Simulation summary

formula, symmetry, functional, calculated band gap Eg [eV]
Tl₂PdI₂Cl₄, "I4/mmm, no. 139", HSE06 hybrid DFT, 1.03